Q: What does r2SCAN meta-GGA give for BaMg3Sn2 intermetallic in No. 12?
A: The worst-axis resistivity scaling figure of merit ρ0 × λ is 78.7 ×10⁻¹⁶ Ω m².

Q: What does r2SCAN meta-GGA give for LaNiSn intermetallic in No. 189?
A: The worst-axis resistivity scaling figure of merit ρ0 × λ is 85.7 ×10⁻¹⁶ Ω m².